Zr_Si near the o-Hf0.5Zr0.5O2(100)/a-SiO2 interface, site in the amorphous SiO2 film, 1.5 Å off interface 1, CN = 4 (O) by HSE06 (remark: one site in one model; one charge is only metastable; this method missed its lab check) -> (-1/-2) charge transition level above the VBM of orthorhombic Hf0.5Zr0.5O2 5.74 eV, trap depth ε(-1/-2) below the o-Hf0.5Zr0.5O2 CBM -0.18 eV, trap energy E_T − E_V for the -1/-2 transition, with respect to the a-SiO2 valence band 6.27 eV, CTL (-1/-2) depth below the a-SiO2 CBM 1.20 eV